According to HSE06, a germanium–silicon divacancy (V_Ge–V_Si) in zinc-blende SiGe (F-43m) (an ordered alloy, in its lowest form at each charge) (remark: the spin is unsure; it may have changed its form; not checked against measurements) has a transition level above the valence band top at -1% strain under uniaxial stress along [110] in the most favourable orientation (-1/-2) of 0.809 eV.